Within PBEsol+SOC, Mn2Ni3Cu in P4/mmm is found to have a DOS near EF (about ±0.4 eV) of 0.979 states/eV per atom, a maximum atom-resolved spin moment of 2.704 μ_B and a maximum absolute local orbital moment of 0.015 μ_B.